DFT results

| Crystal | Symmetry | System | Functional | Remark | Result |
|---|---|---|---|---|---|
| hexagonal La2O3 | - | aluminum-oxygen pair (Al_{La}–O_{i}), charge -2, atom: O with 6 La at 2.44 to 2.76 Å and 8 O at 2.62 to 3.12 Å, part of the defect | PBEsol ΔSCF on r²SCAN geometries | such values missed their lab check | O 1s core-level binding energy shift relative to the average over O sites in the perfect crystal -0.96 eV |
| Al2O3 on Si(001) | - | O atom (bonded to 3 Al at 1.82 to 2.15 Å; 4.8 Å from the defect's centre; 6.5 Å into the amorphous Al2O3 from the interface) at an O vacancy (charge 0; 3.8 Å into the amorphous Al2O3 from the interface) in a stack | PBEsol ΔSCF on HSE06 geometries | atoms' shifts narrowly missed their lab check; one small model of the interface; includes a wider rearrangement of the stack; not converged with the cell's size | core-level shift (CLS) of O 1s from its mean binding energy inside the pristine (defect-free) amorphous Al2O3 0.49 eV; initial-state component of the O 1s binding-energy shift, referenced to the average peak position inside the pristine a-Al2O3 0.87 eV |
| amorphous HfO2 on amorphous SiO2 | - | O atom (bonded to 2 Si at 1.71 to 1.72 Å and 1 Hf at 2.32 Å; 6.2 Å from the defect's centre; 1.4 Å into the amorphous SiO2 from the interface) at interstitial H (charge +1; 1.3 Å into the amorphous HfO2 from the interface) in a stack | PBEsol ΔSCF on HSE06 geometries | atoms' shifts narrowly missed their lab check; one small model of the interface; includes a wider rearrangement of the stack | change in the same atom's O 1s binding energy on introducing the defect 0.26 eV; initial-state term of ΔE_B(O 1s) relative to the same atom in the defect-free model 0.32 eV; final-state (screening) contribution to the O 1s binding energy shift relative to the same atom in the defect-free structure -0.06 eV |
| bixbyite In2O3 | Ia-3, cubic | aluminum-hafnium pair (AlIn–HfIn), charge +1, on the In site with 6 O at 2.18 Å and the In site with 6 O at 2.13 to 2.23 Å, atom: O with 1 Al at 2.05 Å, 1 Hf at 2.07 Å and 2 In at 2.30 to 2.32 Å, 2.0 Å from the defect | PBEsol ΔSCF on r²SCAN geometries | such values missed their lab check | O 1s core-electron binding energy shift (ΔCEBE) relative to the pristine lattice 0.39 eV |
| monoclinic HfO2(001) between Ti3AlC(001) electrodes | - | O atom (bonded to 1 Si at 1.67 Å and 2 Hf at 2.13 to 2.24 Å; bonded to the added Si; 4.4 Å into the monoclinic HfO2(001) from the electrode's outer plane) at Si on Hf's site (2.9 Å into the monoclinic HfO2(001) from the electrode's outer plane) in a stack | LAK ΔSCF on r²SCAN geometries | atoms' shifts narrowly missed their lab check; one small model of the interface; the stack's own moments are left out; the shift's zero is unsure by a few tenths of an eV | ΔE_B(O 1s) with respect to the mean E_B 3 to 5.5 Å from the metal in monoclinic HfO2(001) without the defect 0.97 eV |
| a-InGaZnO (In:Ga:Zn = 2:1:2) | - | O atom (neighbours Ga at 1.86 Å (which has 5 O), Zn at 1.89 Å (5 O), Zn at 1.90 Å (4 O); 3.94 Å from the defect) at an O vacancy (charge +2; the missing O was bonded to 3 In and 1 Zn; nearest metals Zn at 2.0 Å, In at 2.2 Å, In at 2.6 Å, Zn at 2.8 Å and In at 3.2 Å) | r²SCAN ΔSCF | not checked against measurements; a learned potential made the glass; without the cell's charged background, about 0.2 eV higher per unit of positive charge | O 1s core-level binding energy shift relative to the O average in the defect-free film -0.36 eV |
| wurtzite GaN | P63mc | Li on Ga's site next to O on N's site, charge -1, atom: O with 3 Ga at 1.94 to 1.95 Å and 1 Li at 2.12 Å, part of the defect | r²SCAN ΔSCF | such values missed their lab check | O 1s BE shift referenced to the oxygen-on-nitrogen defect with charge +1 -1.27 eV; initial-state term of ΔE_B(O 1s) (reference: O on the N site, defect charge +1) -1.51 eV; core-hole screening contribution to the O 1s binding-energy shift with respect to substitutional O_N with charge +1 0.24 eV |
| amorphous SiO2 on amorphous InGaZnO4 (model 2) | - | O atom (bonded to 2 Zn at 1.88 Å and 1 In at 2.09 Å; 2.9 Å from the defect's centre; 1.2 Å into the amorphous InGaZnO4 from the interface) at an O vacancy with added H (charge +1; 0.1 Å into the amorphous SiO2 from the interface) in a stack | PBEsol ΔSCF on HSE06 geometries | atoms' shifts narrowly missed their lab check; one small model of the interface; includes a wider rearrangement of the stack | core-level shift (CLS) of O 1s from its mean binding energy inside the pristine (defect-free) amorphous InGaZnO4 -0.21 eV; initial-state component of the O 1s binding-energy shift, referenced to the average peak position inside the pristine a-InGaZnO4 -0.29 eV; final-state contribution to the O 1s core-level shift relative to the mean line inside defect-free amorphous InGaZnO4 0.08 eV |
| amorphous Al2O3 on amorphous SiO2 | - | O atom (bonded to 3 Al at 1.74 to 1.85 Å; 4.5 Å from the defect's centre; 5.3 Å into the amorphous Al2O3 from the interface) at an O vacancy (charge 0; 3.7 Å into the amorphous Al2O3 from the interface) in a stack | r²SCAN ΔSCF on HSE06 geometries | atoms' shifts narrowly missed their lab check; one small model of the interface | change in the same atom's O 1s binding energy on introducing the defect -0.02 eV |
| SiO2 on Si(001) (model 2) | - | O atom (bonded to 2 Si at 1.62 Å with an angle of 132°; 3.2 Å from the defect's centre; 4.8 Å into the amorphous SiO2 from the other interface) at interstitial H (charge -1; 3.8 Å into the amorphous SiO2 from the interface) in a stack | PBEsol ΔSCF on HSE06 geometries | atoms' shifts narrowly missed their lab check; one small model of the interface | core-level shift (CLS) of O 1s from its mean binding energy inside the pristine (defect-free) amorphous SiO2 -0.51 eV; initial-state component of the O 1s binding-energy shift, referenced to the average peak position inside the pristine a-SiO2 -0.50 eV; final-state contribution to the O 1s core-level shift relative to the mean line inside defect-free amorphous SiO2 -0.01 eV |
| a-HfO2 functionalized with OH at 6.7 groups/nm² | - | O atom (in C4H10O3P; bonded to P; accepting 2 H bonds from O) of reacted BuPO3H2 (split into C4H10O3P (on Hf) and H (on O)), coverage 0.42 per nm² | PBEsol ΔSCF on r²SCAN+rVV10 geometries | not checked against measurements; one small patch, and a learned potential made the glass; other products may be lower | core-level O 1s binding-energy shift (relative to O bonded to P in gaseous BuPO3H2) -1.28 eV |
| B4 ZnO | - | lithium-lithium pair (Li_{Zn}–Li_{i}), charge 0, atom: O with 2 Li at 1.95 to 1.96 Å and 3 Zn at 1.97 to 2.00 Å, 1.9 Å from the defect | r²SCAN ΔSCF | such values missed their lab check | O 1s core-electron binding energy shift (ΔCEBE) relative to the pristine lattice -0.15 eV; initial-state contribution to the O 1s core-level shift relative to the perfect crystal -0.29 eV; final-state relaxation contribution to the O 1s BE shift from the perfect-lattice value 0.14 eV |
| amorphous Al2O3 film on a β-Ga2O3(-201) substrate | - | O atom (bonded to 1 Al at 1.78 Å and 2 Ga at 1.85 to 2.02 Å; 1.9 Å from the defect's centre; 0.7 Å into the amorphous Al2O3 from the interface) at an O vacancy (charge +2; 0.8 Å into the β-Ga2O3 from the interface) in a stack | PBEsol ΔSCF on HSE06 geometries | atoms' shifts narrowly missed their lab check; one small model of the interface; the glass has partly ordered; includes a wider rearrangement of the stack; includes this model's interface dipole | O 1s core-level shift relative to the mean line in defect-free β-Ga2O3 1.22 eV; initial-state part of the O 1s shift (relative to the mean line inside the β-Ga2O3 without the defect) 0.81 eV; final-state (screening) part of the O 1s shift (relative to the mean line inside the β-Ga2O3 without the defect) 0.41 eV |
| bare Al(111) | - | O atom (bonded to C; one of 2 alike) of intact adsorbed CoCp(CO)2, coverage 0.91 per nm² | PBEsol ΔSCF on r²SCAN+rVV10 geometries | not checked against measurements; partly dissociated, with a bond stretched by over 18% | ΔE_B(O 1s) + Φ(adsorbate-free surface), relative to gaseous (C5H5)Co(CO)2, O bonded to C -2.44 eV |
| Al2O3 on GaAs(001) with Ga termination | - | O atom (bonded to 2 Ga at 1.85 to 1.90 Å and 1 Al at 1.89 Å; 1.9 Å from the defect's centre; 0.1 Å into the amorphous Al2O3 from the interface) at a Ga dangling bond (backed by two As and one O) (charge +1; 1.1 Å into the GaAs from the interface) in a stack | HSE06 ΔSCF | atoms' shifts narrowly missed their lab check; one small model of the interface | change in the same atom's O 1s binding energy on introducing the defect 0.58 eV |
| amorphous HfO2 on amorphous In2O3 | - | O atom (bonded to 2 In at 2.11 to 2.16 Å and 2 Hf at 2.20 to 2.25 Å; 2.4 Å from the defect's centre; 0.2 Å into the amorphous In2O3 from the interface) at an O vacancy (charge 0; 1.3 Å into the amorphous In2O3 from the interface) in a stack | r²SCAN ΔSCF on HSE06 geometries | atoms' shifts narrowly missed their lab check; one small model of the interface | core-level shift (CLS) of O 1s from its mean binding energy inside the pristine (defect-free) amorphous In2O3 0.44 eV |